DFT results

formula; space group; case; method; result
Ge; -; substitutional copper; r²SCAN; QTAIM charge of the Cu atom with the defect in the 0 charge state -0.08 e
MgZn7Se8; F-43m; Cu on Zn's site, an ordered alloy, on the 4b site with 4 Se neighbours at a mean 2.47 Å; r²SCAN; QTAIM charge of the Cu atom with the defect in the -1 charge state 0.41 e